Calculated properties

Within rev-vdW-DF2//r2SCAN+rVV10, HCHO-adsorbed α-cristobalite SiO$_2$ (101) surface, 4.9 single silanol groups/nm² (coverage 0.61 per nm², reacted: CH3O2 (with OH from the surface, on Si)) (remark: the same calculation in r2SCAN+rVV10 missed its lab check; other products may be lower) is found to have a reaction energy for chemisorption from the gas, with reaction at the surface (negative = exothermic) of -0.94 eV. Within RPBE-D3//r2SCAN+rVV10, AlMeCl2 adsorbed on Si(100)-(2×1), with one Cl on each dimer atom (coverage 0.85 per nm², reacted: split into AlCl3 (with Cl from the surface, unbound) and CH3 (on Si), 1 Al-C bond opened) (remark: not checked against measurements; counts from the monomer, though the vapour can be largely dimers; other products may be lower) is found to have a reaction energy for chemisorption from the gas, with reaction at the surface (negative = exothermic) of -0.90 eV.